With SevenNet-l3i5 (machine-learned potential), we obtain for La3ScGe3 (P-6m2) a lowest ω_opt(Γ) (< 0 if imaginary) of 69.23 cm⁻¹.
With PBE+D3, we obtain for zinc silicon nitride (R3m) a lowest ω_opt(Γ) (< 0 if imaginary) of 154.1 cm⁻¹.
Calculations on ScHfCu2 (P4/mmm) (-0.5% uniaxial strain along [100]) with MACE-MPA-0 (machine-learned potential) yield a lowest ω_opt(Γ) (< 0 if imaginary) of 94.58 cm⁻¹.
With PET-OMAD-S (machine-learned potential), we obtain for Sc2Y2Al3N7 (Cm) a lowest ω_opt(Γ) (< 0 if imaginary) of -227.7 cm⁻¹.
Calculations on vacancy-ordered double perovskite Cs2SnCl6 (Fm-3m) with PBEsol yield a lowest ω_opt(Γ) (< 0 if imaginary) of 51.30 cm⁻¹.
Calculations on TaRuCN (P3m1) with PET-OMat-S (machine-learned potential) yield a lowest ω_opt(Γ) (< 0 if imaginary) of 35.45 cm⁻¹.
With r²SCAN, we obtain for WHfSi2 (P-6m2) (on the lattice of WTiSi2) a lowest ω_opt(Γ) (< 0 if imaginary) of 122.3 cm⁻¹.
With PBEsol, we obtain for a nanosheet of tin diselenide (+3% biaxial strain in its plane) a lowest ω_opt(Γ) (< 0 if imaginary) of 107.7 cm⁻¹.
Calculations on GeSi2N4 (R3m) (+3% uniaxial strain along [0001], other dimensions held) with PBE yield a lowest ω_opt(Γ) (< 0 if imaginary) of 209.1 cm⁻¹ and a ⟨ε∞⟩ of 6.015.
With SevenNet-l3i5 (machine-learned potential), we obtain for ordered Ba0.5Sr0.5Zr0.5Ti0.5O3 (Pmm2) a lowest ω_opt(Γ) (< 0 if imaginary) of 67.45 cm⁻¹.
Calculations on a nanosheet of zirconium disulfide (+1.5% uniaxial strain along a shortest lattice vector, other dimensions held) with PBE yield a lowest ω_opt(Γ) (< 0 if imaginary) of 139.9 cm⁻¹.
Calculations on R8 silicon (at 5 GPa) with SCC-DFTB (tight binding) yield a lowest ω_opt(Γ) (< 0 if imaginary) of 128.6 cm⁻¹.
With PET-OMAD-S (machine-learned potential), we obtain for NbSi4C5 (P3m1) a lowest ω_opt(Γ) (< 0 if imaginary) of 66.92 cm⁻¹.
Calculations on CrTiZrN3 (P3m1) with MACE-MPA-0 (machine-learned potential) yield a lowest ω_opt(Γ) (< 0 if imaginary) of 100.1 cm⁻¹.
With SCAN, we obtain for bismuth antimonide (R3m) (+4.5% uniaxial strain along [0001]) a lowest ω_opt(Γ) (< 0 if imaginary) of 84.10 cm⁻¹.
Calculations on ordered Mg0.75Cd0.25O (Pm-3m) with PBEsol yield a lowest ω_opt(Γ) (< 0 if imaginary) of 140.8 cm⁻¹, a ⟨ε∞⟩ of 3.954, a n_avg (long-wavelength limit, mean over directions) of 1.988 and a linear birefringence (e-ray index minus o-ray index) of 0.000.
With LDA, we obtain for wurtzite indium antimonide (+2% biaxial strain in the (0001) plane) a lowest ω_opt(Γ) (< 0 if imaginary) of 29.11 cm⁻¹.
With GFN1-xTB (tight binding), we obtain for ordered W0.5Mo0.5Se2 (P-6m2) (+3.6% biaxial strain in the (0001) plane, other dimensions held) a lowest ω_opt(Γ) (< 0 if imaginary) of 14.53 cm⁻¹.
With PET-OMat-S (machine-learned potential), we obtain for Sc3AuN (Pm-3m) a lowest ω_opt(Γ) (< 0 if imaginary) of 84.65 cm⁻¹.
Calculations on ordered Ga0.5Al0.5P0.5Sb0.5 (Pmm2) with PBEsol yield a lowest ω_opt(Γ) (< 0 if imaginary) of 72.74 cm⁻¹.
Calculations on FePd3Cu3Al (P-4m2) with EAM (force field) yield a lowest ω_opt(Γ) (< 0 if imaginary) of 98.73 cm⁻¹.
With MACE-MPA-0 (machine-learned potential), we obtain for MgIr4O8 (R3m) a lowest ω_opt(Γ) (< 0 if imaginary) of 18.56 cm⁻¹.
With AM05, we obtain for a nanosheet of germanium selenide a lowest ω_opt(Γ) (< 0 if imaginary) of 71.64 cm⁻¹.
With PET-OMat-S (machine-learned potential), we obtain for TiRuNiGa (P4mm) a lowest ω_opt(Γ) (< 0 if imaginary) of 150.7 cm⁻¹.
With r²SCAN, we obtain for GeSi5 (Pmma) a lowest ω_opt(Γ) (< 0 if imaginary) of 87.68 cm⁻¹.
Calculations on Ge5Si (P-3m1) (-3% biaxial strain in the (0001) plane) with LDA yield a lowest ω_opt(Γ) (< 0 if imaginary) of 37.99 cm⁻¹.
Calculations on CoAuTl2Al2 (R-3m) with MACE-MPA-0 (machine-learned potential) yield a lowest ω_opt(Γ) (< 0 if imaginary) of 48.85 cm⁻¹.
Calculations on Pt5PdGe2Si (Amm2) with PET-OMat-S (machine-learned potential) yield a lowest ω_opt(Γ) (< 0 if imaginary) of 43.59 cm⁻¹.
With r²SCAN+D3(BJ), we obtain for BaK2S2 (P-3m1) a lowest ω_opt(Γ) (< 0 if imaginary) of 86.61 cm⁻¹.
Calculations on ordered InAs0.5Sb0.5 (P3m1) (at 4.5 GPa) with optB88-vdW yield a lowest ω_opt(Γ) (< 0 if imaginary) of 10.68 cm⁻¹.
With GFN1-xTB (tight binding), we obtain for WZ gallium arsenide (+1.2% uniaxial strain along [0001]) a lowest ω_opt(Γ) (< 0 if imaginary) of 48.36 cm⁻¹.
With r²SCAN+rVV10, we obtain for zirconium diselenide (P-3m1) a lowest ω_opt(Γ) (< 0 if imaginary) of 115.5 cm⁻¹.